First-principles data

| Compound | Symmetry | System | Functional | Remark | Result |
|---|---|---|---|---|---|
| monoclinic HfO2 | P21/c | interstitial H next to interstitial O, charge +1, on the O site with 3 Hf at 2.04 to 2.14 Å | r2SCAN | such values missed their lab check | initial-state O 1s core-level binding energy shift relative to the pristine crystal for an atom 3.2 Å from the defect center 0.13 eV; initial-state O 1s core-level binding energy shift relative to the pristine crystal for an atom 3.5 Å from the defect center 0.28 eV; initial-state O 1s core-level binding energy shift relative to the pristine crystal for an atom 3.8 Å from the defect center 0.20 eV; initial-state O 1s core-level binding energy shift relative to the pristine crystal for an atom 3.9 Å from the defect center 0.02 eV; initial-state O 1s core-level binding energy shift relative to the pristine crystal for an atom 4.3 Å from the defect center 0.36 eV |
| low quartz (SiO<sub>2</sub>) | - | defect pair of an oxygen self-interstitial and a zirconium dopant on a silicon site (O<sub>i</sub>–Zr<sub>Si</sub>), defect charge of -2 | r2SCAN | such values missed their lab check | initial-state O 1s core-level binding energy shift relative to the pristine crystal for an atom 3.6 Å from the defect center -1.26 eV; initial-state O 1s core-level binding-energy shift relative to the perfect crystal (single atom 3.8 Å from the defect center, lower value of the 2 inequivalent sites at that distance) -2.79 eV; initial-state O 1s core-level binding energy shift relative to the pristine crystal for an atom 3.8 Å from the defect center (higher value of 2 inequivalent site types at that distance) -2.28 eV; initial-state O 1s core-level binding energy shift relative to the pristine crystal for an atom 4.0 Å from the defect center -2.16 eV; initial-state O 1s core-level binding energy shift relative to the pristine crystal for an atom 4.7 Å from the defect center -2.18 eV; initial-state O 1s core-level binding energy shift relative to the pristine crystal for an atom 4.8 Å from the defect center -1.41 eV |
| monoclinic ZrO<sub>2</sub> | P2<sub>1</sub>/c, monoclinic | iridium dopant on a zirconium site (IrZr), defect charge of -1 | r2SCAN | such values missed their lab check | initial-state O 1s core-level binding energy shift relative to the pristine crystal for an atom 2.9 Å from the defect center -0.82 eV; initial-state O 1s core-level binding energy shift relative to the pristine crystal for an atom 3.4 Å from the defect center -0.13 eV; initial-state O 1s core-level binding energy shift relative to the pristine crystal for an atom 3.7 Å from the defect center -0.13 eV; initial-state O 1s core-level binding energy shift relative to the pristine crystal for an atom 5.4 Å from the defect center -0.25 eV; initial-state O 1s core-level binding energy shift relative to the pristine crystal for an atom 5.5 Å from the defect center -0.24 eV |
| bixbyite In<sub>2</sub>O<sub>3</sub> | Ia-3, cubic | defect pair of a zirconium dopant on an indium site and a nitrogen dopant on an oxygen site (ZrIn–NO), In site (6 × O, 2.13–2.23 Å), q = 0 | r2SCAN | such values missed their lab check | average change in oxygen 1s binding energy from its perfect-crystal value for 2 atoms 2.3 Å from the defect center (initial-state approximation) -0.14 eV; initial-state O 1s core-level binding energy shift relative to the pristine crystal for an atom 2.5 Å from the defect center 0.06 eV; initial-state O 1s core-level binding energy shift relative to the pristine crystal for an atom 2.7 Å from the defect center 0.06 eV; initial-state O 1s core-level binding energy shift relative to the pristine crystal for an atom 3.0 Å from the defect center 0.06 eV; initial-state O 1s core-level binding energy shift relative to the pristine crystal for an atom 3.2 Å from the defect center -0.18 eV; initial-state O 1s core-level binding energy shift relative to the pristine crystal for an atom 3.4 Å from the defect center -0.12 eV |
| ZnO | - | defect pair of the oxygen vacancy and a silver dopant on a zinc site (VO–AgZn), defect charge of +1 | r2SCAN | such values missed their lab check | average change in oxygen 1s binding energy from its perfect-crystal value for 3 atoms 2.7 Å from the defect center (initial-state approximation) -0.03 eV; initial-state O 1s core-level binding energy shift relative to the pristine crystal for an atom 3.1 Å from the defect center 0.63 eV; average change in oxygen 1s binding energy from its perfect-crystal value for 3 atoms 3.3 Å from the defect center (initial-state approximation) 0.68 eV; initial-state O 1s core-level binding energy shift relative to the pristine crystal for an atom 3.6 Å from the defect center 0.68 eV; initial-state O 1s core-level binding energy shift relative to the pristine crystal for an atom 3.7 Å from the defect center 0.69 eV; average change in oxygen 1s binding energy from its perfect-crystal value for 2 atoms 3.8 Å from the defect center (initial-state approximation) 0.69 eV |
| InGaZnO4 | P2/m | Al on Zn's site next to interstitial F, Ga and Zn ordered in rows, charge 0 | r2SCAN | such values missed their lab check | initial-state O 1s core-level binding energy shift relative to the pristine crystal for an atom 1.8 Å from the defect center -1.41 eV; initial-state O 1s core-level binding energy shift relative to the pristine crystal for an atom 1.9 Å from the defect center -0.50 eV; initial-state O 1s core-level binding energy shift relative to the pristine crystal for an atom 2.1 Å from the defect center 0.05 eV; initial-state O 1s core-level binding energy shift relative to the pristine crystal for an atom 2.4 Å from the defect center 0.04 eV; initial-state O 1s core-level binding energy shift relative to the pristine crystal for an atom 2.8 Å from the defect center -0.13 eV; O 1s BE shift vs. the defect-free crystal in the initial-state approximation (single atom 3.2 Å from the defect centre, 3rd highest in value of 3 environments at this distance) -0.36 eV |
| MgO | - | defect pair of the magnesium vacancy and a fluorine dopant on an oxygen site (VMg–FO), defect charge of -1 | r2SCAN | such values missed their lab check | average change in oxygen 1s binding energy from its perfect-crystal value for 4 atoms 2.5 Å from the defect center (initial-state approximation) -1.12 eV; initial-state O 1s core-level binding energy shift relative to the pristine crystal for an atom 3.3 Å from the defect center -1.24 eV; average change in oxygen 1s binding energy from its perfect-crystal value for 4 atoms 3.7 Å from the defect center (initial-state approximation) -0.18 eV |
| β-Ga2O3 | C2/m | C on O's site next to Cl on O's site, charge +1, on the O site with 3 Ga at 1.84 to 1.94 Å | r2SCAN | such values missed their lab check | initial-state O 1s core-level binding energy shift relative to the pristine crystal for an atom 3.7 Å from the defect center 0.20 eV; initial-state O 1s core-level binding energy shift relative to the pristine crystal for an atom 3.9 Å from the defect center 0.12 eV; initial-state O 1s core-level binding energy shift relative to the pristine crystal for an atom 4.0 Å from the defect center 0.22 eV; initial-state O 1s core-level binding-energy shift relative to the perfect crystal (single atom 4.5 Å from the defect center, lower value of the 2 inequivalent sites at that distance) 0.10 eV; initial-state O 1s core-level binding energy shift relative to the pristine crystal for an atom 4.5 Å from the defect center (higher value of 2 inequivalent site types at that distance) 0.19 eV |
| alpha-Al<sub>2</sub>O<sub>3</sub> | - | carbon interstitial (C<sub>i</sub>), defect charge of +4 | r2SCAN | such values missed their lab check; metastable, as the same atoms form a lower defect | O 1s BE shift vs. the defect-free crystal in the initial-state approximation (single atom 3.1 Å from the defect centre, 3rd highest in value of 4 environments at this distance) 1.42 eV; initial-state O 1s core-level shift (ΔBE) from pristine bulk for one atom in the shell 3.1 Å from the defect center, ranked 2nd of the shell's 4 site classes by decreasing value 2.05 eV; initial-state ΔE<sub>B</sub>(O 1s), defective minus perfect crystal, for a single atom 3.1 Å from the defect centre (highest signed value of 4 site types there) 2.17 eV |
| ordered Hf<sub>0.5</sub>Zr<sub>0.5</sub>O<sub>2</sub> | Pc, monoclinic | defect pair of the oxygen vacancy and a carbon dopant on an oxygen site (VO–CO), polar o-phase, Hf/Zr on alternating (001) planes, q = -2, first O site: 2 × Hf at 2.13–2.25 Å, 2 × Zr at 2.13–2.26 Å, second O site: 2 × Hf at 2.12–2.24 Å, 2 × Zr at 2.15–2.26 Å | r2SCAN | such values missed their lab check | initial-state O 1s core-level binding energy shift relative to the pristine crystal for an atom 2.7 Å from the defect center -0.47 eV; initial-state O 1s core-level binding energy shift relative to the pristine crystal for an atom 2.8 Å from the defect center -0.26 eV; initial-state O 1s core-level binding energy shift relative to the pristine crystal for an atom 2.9 Å from the defect center -0.48 eV; O 1s BE shift vs. the defect-free crystal in the initial-state approximation (single atom 3.0 Å from the defect centre, 3rd highest in value of 3 environments at this distance) -0.38 eV; initial-state O 1s core-level shift (ΔBE) from pristine bulk for one atom in the shell 3.0 Å from the defect center, ranked 2nd of the shell's 3 site classes by decreasing value -0.24 eV; initial-state ΔE<sub>B</sub>(O 1s), defective minus perfect crystal, for a single atom 3.0 Å from the defect centre (highest signed value of 3 site types there) -0.18 eV |
| α-SnO | P4/nmm, tetragonal | oxygen vacancy (VO), defect charge of 0 | r2SCAN | such values missed their lab check | average change in oxygen 1s binding energy from its perfect-crystal value for 4 atoms 2.7 Å from the defect center (initial-state approximation) 0.10 eV; average change in oxygen 1s binding energy from its perfect-crystal value for 4 atoms 3.8 Å from the defect center (initial-state approximation) -0.01 eV |
| rutile SnO2 | P42/mnm | Al on Sn's site next to Nb on Sn's site, charge 0 | r2SCAN | such values missed their lab check | average change in oxygen 1s binding energy from its perfect-crystal value for 2 atoms 1.3 Å from the defect center (initial-state approximation) 0.23 eV; average change in oxygen 1s binding energy from its perfect-crystal value for 2 atoms 2.4 Å from the defect center (initial-state approximation) -0.35 eV; average change in oxygen 1s binding energy from its perfect-crystal value for 2 atoms 2.6 Å from the defect center (initial-state approximation) 0.29 eV; average change in oxygen 1s binding energy from its perfect-crystal value for 2 atoms 3.3 Å from the defect center (initial-state approximation) -0.47 eV; average change in oxygen 1s binding energy from its perfect-crystal value for 2 atoms 3.5 Å from the defect center (initial-state approximation) 0.03 eV; initial-state O 1s core-level binding energy shift relative to the pristine crystal for an atom 4.0 Å from the defect center 0.02 eV |
| Cu2O | Pn-3m | interstitial H, charge +1 | r2SCAN | such values missed their lab check | initial-state O 1s core-level binding energy shift relative to the pristine crystal for an atom 1.4 Å from the defect center 0.60 eV; initial-state O 1s core-level binding energy shift relative to the pristine crystal for an atom 1.7 Å from the defect center 1.33 eV; initial-state O 1s core-level binding energy shift relative to the pristine crystal for an atom 3.1 Å from the defect center 1.13 eV |
| HfSiO4 | I41/amd | Sb on Hf's site, charge +1 | r2SCAN | such values missed their lab check | average change in oxygen 1s binding energy from its perfect-crystal value for 4 atoms 2.0 Å from the defect center (initial-state approximation) 1.06 eV; average change in oxygen 1s binding energy from its perfect-crystal value for 4 atoms 2.2 Å from the defect center (initial-state approximation) 0.72 eV |